HfPd₉Y₂ (P4/mmm, No. 123) by DFT (r2SCAN) => unscreened plasma energy of free electrons 4.03 eV, lowest plasmon 9.52 eV, sunlight absorbed by an opaque piece 50 %, daylight through a 10 nm film 13 %, width of hyperbolic range 0.00 eV, mean interband ε2 from 800 to 2500 nm 6.7